Calculated properties

tetragonal ZnBeS2 in #115 by PET-OMAD-S (machine-learned potential) => bulk modulus 84 GPa